Computed values

- clean Ge(100)-p(2×2) with buckled dimers, surface Ge atom (bonded to H and 3 Ge; 0.5 Å below the adsorbate-free surface's top heavy atom; one of 2 alike) beside the adsorbed product of the step H2 → H* + H* (H2 dissociates at a bond to H), coverage 0.78 × 10¹⁴ cm⁻²: r²SCAN+rVV10 (remark: the product may have lower forms) bonded Ge–H distance 1.54 Å, smallest bond length d(Ge–Ge) 2.46 Å, maximum Ge–Ge bond length 2.49 Å